First-principles data

Task: estimate the GGA-PBEsol result for the (0001) surface of Ag [R-3m] (14.0 Å film).
Answer: mean distance to the nearest neighbour 2.852 Å, distance between the film's outermost nuclei 11.62 Å and shortest distance between two atoms 2.850 Å

Q: What does GGA-PBE give for the (010) surface plane of InGaAlP3 [Imm2, No. 44] (film 4.0 angstroms in thickness)?
A: The mean distance to the nearest neighbour is 2.345 Å, the distance between the film's outermost nuclei is 3.459 Å and the shortest distance between two atoms is 2.302 Å.

Task: estimate the PBE+D3(BJ) result for an atomically thin sheet of lanthanum tritelluride [Cmcm, No. 63] (2 monolayers).
Answer: mean distance to the nearest neighbour 3.169 Å, height between the outermost atoms 22.49 Å and mean spacing of the layers 13.04 Å

Q: What does PBE+D3(BJ) give for an atomically thin sheet of HfSSe [P2_1/m, No. 11] (thickness 1 layer)?
A: The mean distance to the nearest neighbour is 2.581 Å, the height between the outermost atoms is 3.235 Å, the lattice constant a is 3.676 Å and the lattice constant b is 6.349 Å.

Q: What does GGA-PBEsol give for the (010) surface plane of HfMoAs4 [Cm, No. 8] (film 6.7 angstroms in thickness)?
A: The mean distance to the nearest neighbour is 2.539 Å, the distance between the film's outermost nuclei is 5.284 Å and the shortest distance between two atoms is 2.449 Å.

Q: What does GGA-PBE give for the (11-20) surface of rhombohedral Bi [R-3m] (4.6 Å film)?
A: The mean distance to the nearest neighbour is 3.071 Å, the distance between the film's outermost nuclei is 1.923 Å and the shortest distance between two atoms is 3.071 Å.

Task: estimate the r²SCAN result for the (111) surface plane of AuCu3-type LuGa3 (film 9.6 angstroms in thickness).
Answer: mean distance to the nearest neighbour 2.869 Å and distance between the film's outermost nuclei 7.480 Å

Task: estimate the LDA result for the (10-10) surface plane of ZrMo2N3 [P6_322, No. 182] (film 4.3 angstroms in thickness).
Answer: mean distance to the nearest neighbour 2.052 Å, distance between the film's outermost nuclei 2.975 Å and shortest distance between two atoms 2.020 Å

Q: What does r²SCAN+rVV10 give for an atomically thin sheet of graphite (carbon) [P6_3/mmc, No. 194] (2 monolayers)?
A: The mean distance to the nearest neighbour is 1.419 Å, the height between the outermost atoms is 3.389 Å and the mean spacing of the layers is 3.389 Å.

Task: estimate the r²SCAN result for the (010) surface plane of Hf4NbC3N2 [Imm2, No. 44] (film 6.8 angstroms in thickness).
Answer: mean distance to the nearest neighbour 2.201 Å, distance between the film's outermost nuclei 4.636 Å and shortest distance between two atoms 2.071 Å

Q: What does r²SCAN give for the (001) surface plane of β-tin [I4_1/amd, No. 141] (film 8.7 angstroms in thickness)?
A: The mean distance to the nearest neighbour is 2.981 Å, the distance between the film's outermost nuclei is 7.405 Å and the shortest distance between two atoms is 2.941 Å.

Q: What does GGA-PBEsol give for the (010) surface plane of AlGaPAs [Pmc2_1, No. 26] (film 20.4 angstroms in thickness)?
A: The mean distance to the nearest neighbour is 2.380 Å, the distance between the film's outermost nuclei is 18.60 Å and the shortest distance between two atoms is 2.350 Å.